bare Al(111), ordered monolayer of the phosphonic acid C6H7O3P (R-PO(OH)2 → RPO3* + H2, R = phenyl), 4.15 molecules per nm², 2 per cell | BEEF-vdW on rev-vdW-DF2 geometries (remark: this kind of calculation missed its lab check; such changes were mostly too negative; a thicker slab binds a little more weakly) | ΔΦ: -1.15 eV
clean Ta(110) single-crystal surface, ordered monolayer of the carboxylic acid C8H8O2 (R-COOH → RCOO* + ½ H2, R = benzyl), 5.21 molecules per square nanometre, with 2 in the computational cell | r2SCAN+rVV10 on rev-vdW-DF2 geometries (remark: this kind of calculation missed its lab check; such changes were mostly too negative; a carboxylate has bent over, and binds through its carbon too) | ΔΦ: -1.26 eV